{"compound": "α-cristobalite SiO2(101) surface with a single-silanol density of 4.9 nm⁻²", "system": "reaction Ta-O-H* + HfCl4 → Ta-O-HfCl3* + HCl (next cycle's ligand exchange; following O-H* + TaCl5 → O-TaCl4* + HCl and then O-TaCl4* + H2O → O-TaCl3(OH)* + HCl and then O-TaCl3(OH)* + H2O → O-TaCl2(OH)2* + HCl and then O-TaCl2(OH)2* + H2O → O-TaCl(OH)3* + HCl and then O-TaCl(OH)3* + H2O → O-Ta(OH)4* + HCl; the grafted Ta is bonded to one O and one OH of the surface), periodic surface cell, 1.63 nm²", "method": "rev-vdW-DF2//r²SCAN+rVV10", "remark": "r2SCAN+rVV10 missed its lab check on barriers; a higher saddle may lie on the way", "activation energy with respect to the adsorbed reactant [eV]": 0.97, "transition-state energy relative to the separated reactants [eV]": -0.82, "Ea,rev (from adsorbed products) [eV]": 0.17, "ΔE‡_overall, largest rise from any state to a subsequent one, desorption step included [eV]": 1.03}
{"compound": "Si(100)-2×1 with both atoms of every dimer capped by a single H", "system": "reaction Si-H* + ZrCl4 → Si-ZrCl3* + HCl (ligand exchange on a hydrogen-ended surface), periodic surface cell, 1.18 nm²", "method": "RPBE//r²SCAN+rVV10", "remark": "not checked against measurements", "activation energy with respect to the adsorbed reactant [eV]": 1.66, "transition-state energy relative to the separated reactants [eV]": 2.16, "Ea,rev (from adsorbed products) [eV]": 0.17, "ΔE‡_overall, largest rise from any state to a subsequent one, desorption step included [eV]": 2.16}